{"compound": "GeSiO4", "space_group": "Cc, No. 9", "system": "(001)-plane biaxial strain: -2.4%, cell clamped out of plane", "method": "DFT-PBE", "average nearest-neighbor distance ⟨d_NN⟩ [Å]": 1.649, "shortest Si–neighbor distance in the first coordination shell [Å]": 1.622, "maximum first-shell bond length around silicon [Å]": 1.639}
{"compound": "B20 CoSi", "space_group": "P213", "system": "-4.5% uniaxial strain along [110], other dimensions held", "method": "DFT-PBEsol", "average nearest-neighbor distance ⟨d_NN⟩ [Å]": 2.250, "shortest Si–neighbor distance in the first coordination shell [Å]": 2.239, "maximum first-shell bond length around silicon [Å]": 2.711}
{"compound": "SrCuOS", "space_group": "Pmmm, No. 47", "system": "in the CaCuOS lattice", "method": "DFT-PBE", "average nearest-neighbor distance ⟨d_NN⟩ [Å]": 2.263, "average nearest-neighbor distance at the 8-coordinate Sr site [Å]": 2.822}
{"compound": "WSn3S7Se", "system": "two-dimensional crystal", "method": "DFT-PBE", "average nearest-neighbor distance ⟨d_NN⟩ [Å]": 2.499, "thickness excluding van der Waals radii [Å]": 3.029, "lattice parameter a [Å]": 7.450, "b [Å]": 12.97, "average nearest-neighbor distance at the 6-coordinate W site [Å]": 2.457}
{"compound": "NbMoSe2Te2", "system": "two-dimensional crystal, +1.5% in-plane biaxial strain", "method": "DFT-PBEsol", "average nearest-neighbor distance ⟨d_NN⟩ [Å]": 2.622, "thickness excluding van der Waals radii [Å]": 3.922, "shortest Se–neighbor distance in the first coordination shell [Å]": 2.531, "maximum first-shell bond length around selenium [Å]": 2.627}
{"compound": "ZrTaW2Si8", "space_group": "C222, No. 21", "system": "under uniaxial strain of -3% in the [100] direction, other dimensions fixed", "method": "DFT-PBEsol", "average nearest-neighbor distance ⟨d_NN⟩ [Å]": 2.525, "shortest Ta–neighbor distance in the first coordination shell [Å]": 2.550, "maximum first-shell bond length around tantalum [Å]": 3.208}
{"compound": "WMoCo6", "space_group": "P-6m2, No. 187", "system": "under uniaxial strain of +2% in the [0001] direction, other dimensions fixed", "method": "DFT-PBE", "average nearest-neighbor distance ⟨d_NN⟩ [Å]": 2.501, "shortest Mo–neighbor distance in the first coordination shell [Å]": 2.552, "maximum first-shell bond length around molybdenum [Å]": 2.573}
{"compound": "PtTe2", "space_group": "P-3m1, No. 164", "system": "(10-10)-plane biaxial strain: +2%, cell clamped out of plane", "method": "PBE+D3(BJ)", "average nearest-neighbor distance ⟨d_NN⟩ [Å]": 2.712, "shortest Te–neighbor distance in the first coordination shell [Å]": 2.712, "maximum first-shell bond length around tellurium [Å]": 2.728}
{"compound": "WO2", "system": "two-dimensional crystal", "method": "DFT-PBE", "average nearest-neighbor distance ⟨d_NN⟩ [Å]": 2.051, "thickness excluding van der Waals radii [Å]": 2.474, "lattice parameter a [Å]": 2.834, "average nearest-neighbor distance at the 3-coordinate O site [Å]": 2.051}
{"compound": "Sb2Se3", "system": "sheet", "method": "DFT-PBEsol", "average nearest-neighbor distance ⟨d_NN⟩ [Å]": 2.692, "thickness excluding van der Waals radii [Å]": 6.029, "lattice parameter a [Å]": 3.971, "b [Å]": 9.941, "average Se-site bond length (first coordination sphere) [Å]": 2.859}
{"compound": "graphite (C)", "space_group": "P63/mmc, No. 194", "system": "(0001)-plane biaxial strain: +3%, cell clamped out of plane", "method": "rVV10", "average nearest-neighbor distance ⟨d_NN⟩ [Å]": 1.469, "shortest C–neighbor distance in the first coordination shell [Å]": 1.469, "maximum first-shell bond length around carbon [Å]": 1.469}
{"compound": "VMoSeTe3", "space_group": "P-3m1, No. 164", "system": "in the WMoSeTe3 lattice", "method": "rev-vdW-DF2", "average nearest-neighbor distance ⟨d_NN⟩ [Å]": 2.653, "average nearest-neighbor distance at the 6-coordinate V site [Å]": 2.684}
{"compound": "Ba3SrO4", "space_group": "Pm-3m, No. 221", "system": "under +1.5% shear between [110] and [001]", "method": "DFT-PBE", "average nearest-neighbor distance ⟨d_NN⟩ [Å]": 2.752, "shortest O–neighbor distance in the first coordination shell [Å]": 2.752, "maximum first-shell bond length around oxygen [Å]": 2.752}
{"compound": "InSc2N3", "space_group": "Immm, No. 71", "system": "in the BiSc2N3 lattice", "method": "DFT-PBE", "average nearest-neighbor distance ⟨d_NN⟩ [Å]": 2.319, "average nearest-neighbor distance at the 6-coordinate In site [Å]": 2.426}
{"compound": "HfZrSnS6", "space_group": "P3m1, No. 156", "system": "(0001)-plane biaxial strain: +2.25%, cell clamped out of plane", "method": "PBE+D3(BJ)", "average nearest-neighbor distance ⟨d_NN⟩ [Å]": 2.578, "shortest Hf–neighbor distance in the first coordination shell [Å]": 2.562, "maximum first-shell bond length around hafnium [Å]": 2.562}
{"compound": "MoSeS", "space_group": "C2/m, No. 12", "system": "(100)-plane biaxial strain: +2%, cell clamped out of plane", "method": "PBE+D3(BJ)", "average nearest-neighbor distance ⟨d_NN⟩ [Å]": 2.454, "shortest Mo–neighbor distance in the first coordination shell [Å]": 2.409, "maximum first-shell bond length around molybdenum [Å]": 2.546}